First-principles data

| Compound | Symmetry | System | Theory | Remark | Energy of substitution [eV] |
|---|---|---|---|---|---|
| Y₉In₃N₂ | P3̄m1 | P_N, 1 in 4 | SevenNet-0 (machine-learned potential) | - | 1.34 |
| SnSSe | P6₃mc | In_Sn, 1 in 8 | r2SCAN+D3(BJ) | - | 0.39 |
| MgCrO₃ | R3̄ | Ga_Cr, 1 in 8 | PBEsol | - | 0.64 |
| Cd₅S₃Se₂ | Immm | Bi_S (site 1 of 2), 1 in 9 | r2SCAN | - | 3.10 |
| ScPdGa4 | P21/m | Ge substituting for Ga (5-fold site), 1 in 16 | PBEsol | - | 0.39 |
| In₃GaSb₄ | C2 | Te_Sb (site 1 of 2), 1 in 12 | r2SCAN | doubtful: the cells may differ in a second way, such as a distortion that only some of them made, so their differences needn't come from the stated change | -0.39 |
| monoclinic lanthanum orthoniobate | - | Ge_Nb, 1 in 4 | r2SCAN | - | 6.42 |
| RuPt12Pd3 | P4/mmm | Ga substituting for Pt (site 3 of 5), 1 in 24 | PBEsol | - | -1.66 |